Computed values

r2SCAN meta-GGA gives Lu2AgCuS4 [P3m1] a static relative permittivity ε_r screening a point charge of 13.7.
r2SCAN+rVV10 predicts that CaLu2ZrSeS5 [P1] has a static relative permittivity ε_r screening a point charge of 19.1.
r2SCAN meta-GGA predicts that CdAl2S4 [Pnma] has a static relative permittivity ε_r screening a point charge of 11.7.
r2SCAN meta-GGA predicts that TiO2 [Pbcn] has a static relative permittivity ε_r screening a point charge of 284.5.